Simulation summary

## Mg₉LaRh₃ [P1̄], neutral rhodium vacancy defect (next to 10 Mg), relative to the pure elements, supercell of 26 atoms
MS-B86bl results
remark: doubtful: it includes the strain energy of another functional's geometry
defect formation energy: 1.97 eV

## HfCrFeAl [F-43m], neutral Al-on-Hf antisite, 32-atom cell, from the pure elements
r2SCAN meta-GGA results
remark: doubtful
defect formation energy: 0.69 eV

## Y₆Al₂N [Fm3̄m], neutral nitrogen vacancy defect, relative to the pure elements, supercell of 36 atoms
DFT-LDA results
remark: doubtful: it includes the strain energy of another functional's geometry
defect formation energy: 4.84 eV

## Ru2Pt5AgAl7 [Cm], neutral Ru vacancy (site 1 of 2), 45-atom cell, from the pure elements
r2SCAN+SOC results
remark: doubtful: it includes the strain energy of another functional's geometry
defect formation energy: 1.19 eV

## Ga4AsSb3 [Cm], neutral As vacancy (site 1 of 2), 32-atom cell, from the pure elements
DFT-LDA results
remark: doubtful: it includes the strain energy of another functional's geometry
defect formation energy: 3.02 eV

## ordered Ga₀.₇₅Al₀.₂₅N [Pmm2], neutral gallium-on-aluminum antisite, relative to the pure elements, supercell of 32 atoms
r2SCAN+rVV10 results
defect formation energy: 1.90 eV

## PtSiSb [Pbca], neutral Sb-on-Pt antisite, 24-atom cell, from the pure elements
r2SCAN+D3(BJ)+SOC results
remark: doubtful: it includes the strain energy of another functional's geometry
defect formation energy: 4.16 eV

## KHg₂AlS₄ [I222], neutral potassium vacancy defect, relative to the pure elements, supercell of 32 atoms
MACE-MPA-0 (machine-learned potential) results
defect formation energy: 3.12 eV